First-principles data

Q: What does transition-state theory on optB88-vdW//r²SCAN+rVV10 give for the reaction WF6 → WF5* + F* at a full inhibitor layer of (dimethylamino)trimethylsilane (bound by SiMe3(NMe2) + H* → SiC3H9* + C2H7N; 2.8 per nm²), less one molecule per cell, on amorphous SiO2 with 4.1 OH per nm² (1.45 nm² cell, gas at 10 Pa) (remark: not checked against measurements; an unconfirmed saddle; one patch of a glass that a learned potential made; the product can fall back, so it assumes a further step that takes 1 s; the slab has a lower form; with estimated vibrations)?
A: The lg(r_net / s⁻¹) per site, competing pathways excluded, T = 250 °C is -7.5, the lg(r_net / s⁻¹) per site, competing pathways excluded, T = 400 °C is -9.0 and the lg(r_net / s⁻¹) per site, competing pathways excluded, T = 550 °C is -9.9.

Q: What does r²SCAN + SOC + Boltzmann transport with a constant mean free path give for Y2Ni2In (space group P4/mbm, No. 127) (at the r2SCAN equilibrium geometry) (remark: not checked against measurements)?
A: The three-axis average of the transverse orbital MR at a field-mean free path product of 100 T nm is 3.8 %, the three-axis average of the transverse orbital MR at a field-mean free path product of 1000 T nm is 74 %, the longitudinal orbital MR (three-axis average, field × mean free path = 100 T nm) is 0.94 % and the longitudinal orbital MR (three-axis average, field × mean free path = 1000 T nm) is 11 %.

Task: estimate the r²SCAN ΔSCF on r²SCAN+rVV10 geometries result for an N atom (bonded to 2 N, and to Si of the surface) of intact adsorbed benzotriazole on bare NiSi(010), in the setting Pnma, whose b is the shortest axis (coverage 0.89 per nm²) (remark: not checked against measurements; the thin slab distorts; the surface is metastable, as it has a lower form).
Answer: core-level N 1s binding-energy shift (relative to N bonded to 2 N in gaseous benzotriazole, after adding the adsorbate-free surface's work function) -1.97 eV, initial-state part of the N 1s shift (relative to N bonded to 2 N in gaseous benzotriazole, after adding the adsorbate-free surface's work function) 0.89 eV and final-state (screening) part of the N 1s shift (relative to N bonded to 2 N in gaseous benzotriazole, after adding the adsorbate-free surface's work function) -2.86 eV

Q: What does PBE0-D3(BJ)//ωB97X-D3(BJ) give for CFCl2⁻ formation by electron attachment to gas-phase CF2Cl2 with loss of a neutral fluorine atom (remark: not checked against measurements)?
A: The thermodynamic threshold energy at 0 K is 2.89 eV.

Q: What does r²SCAN with half a core hole give for an O atom (of a hydroxyl; neighbours Zn at 2.05 Å (which has 4 O), Zn at 2.05 Å (4 O), Zn at 2.15 Å (4 O); H at 0.987 Å; 0.99 Å from the defect) at interstitial H (charge +1; as a hydroxyl; nearest metals Zn at 2.5 Å, Zn at 2.5 Å, Zn at 2.6 Å, Zn at 2.7 Å and Ga at 3.2 Å) in amorphous 1:1:4 indium-gallium-zinc oxide (broadening of 1 eV, energy axis shifted so the ZnO peak matches experiment) (remark: such values missed their lab check; a learned potential made the glass)?
A: The O K-edge XANES onset energy at σ = 0.25 Mb is 533.58 eV, the E_centroid (O K-edge XAS, 528–548 eV) is 539.94 eV and the energy of the absorption maximum in the single-peaked O K-edge spectrum is 539.9 eV.

Task: estimate the HSE06-D3(BJ)//r²SCAN+rVV10 result for the reaction SiH2Cl2(g) → SiHCl2* + H* (dissociative adsorption) at two neighbouring rebonded atoms at a step's foot (bare Si and bare Si) on clean vicinal Si(001)-2×1 with rebonded SB steps (slab model with a 4.73 nm² lateral cell) (remark: r2SCAN+rVV10 missed its lab check on barriers; the steps were kept buckled, though a level form with spins is lower in some methods).
Answer: activation barrier relative to the adsorbed state 0.21 eV, E_TS − E(separated reactants) -0.63 eV and overall activation energy, largest rise from any state to a later one 0.21 eV

Q: What does r2SCAN give for a Si dangling bond (backed by two Si and one O) near the interface of Al2O3 on Si(001) (0.6 Å into the Si from interface 1, the upper (001) face of Si against Al2O3, total charge +1, reaction: Si-H + H on an anion → bare Si + H2) (remark: one path at one site in one model; only H's modes are counted; the same calculation in HSE06 missed its lab check)?
A: The zero-point energy of the transition state minus that of the reactant state, with hydrogen is -0.145 eV, the zero-point vibrational energy (ZPVE) correction to the forward barrier height, deuterium case is -0.102 eV, the zero-point energy correction to the reverse barrier for hydrogen is 0.003 eV, the ZPE(transition state) − ZPE(final state) for deuterium is 0.002 eV, the ZPE correction to the reaction energy (H) is -0.148 eV and the ZPE correction to the reaction energy (D) is -0.105 eV.

Q: What does HSE06 on r²SCAN geometries give for a Zn atom (bonded to 4 O; 3.28 Å from the defect) at an O vacancy holding one H (charge -1; as H on metal; the missing O was bonded to 2 Ga and 2 Zn; nearest metals Zn at 2.0 Å, Ga at 2.0 Å, Zn at 2.0 Å, Ga at 2.4 Å and Zn at 3.3 Å) in non-crystalline InGaZnO4 (remark: such values missed their lab check; a learned potential made the glass; metals trap two of the electrons, and in HSE06 such forms are almost never as stable as charge +1; the sign means little, as η is near 1)?
A: The ⁶⁷Zn quadrupole coupling C_Q (eQV_zz/h) is 24.3 MHz.